DFT results

compound  symmetry  case  functional  result
Y17Bi6GaO36  #1  -  r²SCANh  cell volume per atom 15 A^3/atom
Na5TlF8  Immm  (101) surface  band alignment in G0W0 (on r²SCAN's bands)  G₀W₀ ionization energy (IE) of the lowest-energy facet 8.85 eV; depth of the G0W0 quasiparticle conduction band edge below the vacuum level 1.03 eV